Calculated properties

Q: What does DFT-r2SCAN give for Y₆In₂NO in Fm3̄m?
A: The electronic density of states near the Fermi level (within about 0.4 eV) is 0.478 states/eV per atom.

Task: estimate the DFT-HSE06 result for phosphorus on the germanium site (site 3 of 5) in Ge₅Si₂C in Pm (site fraction 1/20).
Answer: electronic density of states near the Fermi level (within about 0.4 eV) 0.075 states/eV per atom

Q: What does HSE06+D3(BJ) give for TaTi2SnS8 in C2/m?
A: The electronic density of states near the Fermi level (within about 0.4 eV) is 0.272 states/eV per atom.

Task: estimate the HSEsol result for Ga substituting for Al (next to 6 Al, 3 Cu and 3 W) in WMoCu2Al8 in P312 (1 in 24).
Answer: electronic density of states near the Fermi level (within about 0.4 eV) 0.422 states/eV per atom

Q: What does DFT (LDA) give for scandium platinum germanide (ScPtGe) in Pnma?
A: The electronic density of states near the Fermi level (within about 0.4 eV) is 0.439 states/eV per atom.

Q: What does DFT-r2SCAN give for TiTa2WN4 in P3m1?
A: The electronic density of states near the Fermi level (within about 0.4 eV) is 0.240 states/eV per atom.

Q: What does DFT-r2SCAN give for the Sr-Pd-In-Sn compound Sr₂Pd₃InSn₄ in P4̄m2?
A: The electronic density of states near the Fermi level (within about 0.4 eV) is 0.413 states/eV per atom.

Q: What does DFT-PBEsol give for vanadium on the molybdenum site in Cr3Si-type Mo₃Pt (site fraction 1/24)?
A: The electronic density of states near the Fermi level (within about 0.4 eV) is 1.000 states/eV per atom.

Task: estimate the HISS result for a neutral platinum-on-magnesium antisite in Mg-Pt compound MgPt₂ in I4₁/amd (supercell size: 24 atoms).
Answer: electronic density of states near the Fermi level (within about 0.4 eV) 0.350 states/eV per atom

Task: estimate the r2SCAN+SOC result for Ca substituting for Ba in BaSn2Ge2 in I4/mmm (1 in 5).
Answer: electronic density of states near the Fermi level (within about 0.4 eV) 0.421 states/eV per atom

Task: estimate the DFT-PBEsol result for gallium on the zinc site in Ta-Ir-Rh-Zn compound TaIrRhZn in I4̄m2 (12.5% Ga doping).
Answer: electronic density of states near the Fermi level (within about 0.4 eV) 0.310 states/eV per atom

Q: What does DFT-PBEsol give for aluminum on the nickel site (site 1 of 2) in Ni₃GeS₄ in I4̄2m (site fraction 1/12)?
A: The electronic density of states near the Fermi level (within about 0.4 eV) is 0.692 states/eV per atom.